Calculated properties

Task: estimate the optB88-vdW result for $\mathrm{Co_{Al}}$ in Pt$_3$Al in P4/mbm, no. 127 (1-in-8 replacement) (remark: doubtful).
Answer: net spin magnetization integrated over the cell 3.178 Bohr magnetons

Q: What does PBEsol+D3 give for $\mathrm{Lu_{Sn}}$ in Sr$_2$SnO$_4$ in P4$_2$/ncm, no. 138 (1-in-4 replacement)?
A: The net spin magnetization integrated over the cell is 0.999 Bohr magnetons and the maximum atom-resolved spin moment is 0.208 Bohr magnetons.

Q: What does PBEsol give for CuSnSb in F$\bar{4}$3m, no. 216 (remark: without LO-TO splitting)?
A: The highest-frequency Γ mode without LO–TO splitting is 115 cm-1.

Q: What does PBEsol give for Fe4Co8InGa3 in Pm-3m?
A: The electronic density of states near the Fermi level (within about 0.4 eV) is 0.529 states/eV per atom, the DOS spin polarization near E$_F$ is -14.71 %, the maximum atom-resolved spin moment is 2.788 Bohr magnetons and the FeCo$_2$Ga–FeCo$_2$In mixing energy (Fm$\bar{3}$m endmembers as reference) is 8.422 meV per atom.

Task: estimate the LDA result for the (010) surface of Pd5Se in C2/m (10.8 Å film) (remark: doubtful: it includes the strain energy of another functional's geometry).
Answer: surface energy per unit area 1.52 J m⁻²

Task: estimate the WC result for neutral $\mathrm{Mg_{Na}}$ in NaMgSO$_4$F in C2/c, no. 15 (32-atom supercell, referenced to the pure elements) (remark: doubtful: it includes the strain energy of another functional's geometry).
Answer: formation energy E$_f$ 2.85 eV

Task: estimate the LDA result for Mg2FeGa3 in P63/mmc (remark: doubtful: it includes the strain energy of another functional's geometry).
Answer: E$_f$ -0.16 eV atom⁻¹

Task: estimate the HSEsol result for the (010) surface of BaMnF4 in Cmc21 (15.1 Å film) (remark: not the ground state; doubtful: it includes the strain energy of another functional's geometry).
Answer: surface energy per unit area 0.33 J m⁻²

Task: estimate the r²SCAN result for Hf2Ir2Co2InAl in P-4m2.
Answer: unit cell dimension a 4.438 Å and c lattice constant 6.315 Å

Q: What does MACE-MPA-0 (machine-learned potential) give for LiTaCoGa in F-43m?
A: The E$_f$ is -0.27 eV atom⁻¹.

Task: estimate the optB88-vdW result for a (101)-oriented surface of La$_2$Au$_2$Al in P4/mbm, no. 127 (10.8 Å thick film) (remark: doubtful: it includes the strain energy of another functional's geometry).
Answer: surface energy per unit area 1.30 J m⁻²

Task: estimate the r2SCAN+D3(BJ) result for ZrPt$_2$Se$_4$Te$_2$ in Cm, no. 8.
Answer: average spacing between neighboring layers 6.033 Å

Task: estimate the LAK result for neutral $\mathrm{Ge_{Sn}}$ in ordered Sn$_{0.125}$Ge$_{0.75}$Si$_{0.125}$ in R3, no. 146 (32-atom supercell, referenced to the pure elements) (remark: doubtful: it includes the strain energy of another functional's geometry).
Answer: formation energy E$_f$ -0.35 eV

Q: What does HISS give for a (100) film of WIr3 (about 9 Å thick ({0001} on the underlying hexagonal axes), with Ni for the outermost Ir)?
A: The computed bandgap energy is 0.00 eV.

Q: What does r²SCAN give for a neutral In vacancy (next to 4 Pt) in BaPtIn3 in P4/nmm (30-atom cell)?
A: The electronic density of states near the Fermi level (within about 0.4 eV) is 0.456 states/eV per atom.

Task: estimate the BEEF-vdW result for $\mathrm{Al_{Fe}}$ in MnFe in P$\bar{6}$m2, no. 187 (1-in-18 replacement).
Answer: electronic density of states near the Fermi level (within about 0.4 eV) 1.324 states/eV per atom